DFT results

Compound  Symmetry  Theory  Calculated VBM–CBM gap [eV]
AgGa5Se8  P1  DFT-HSE06  2.0